formula & symmetry & functional & electronic density of states near the Fermi level (within about 0.2 eV) [states/eV per atom] \\
\hline
Cu₅Sn₃ & P6̄m2 & GGA-PBE & 0.302 \\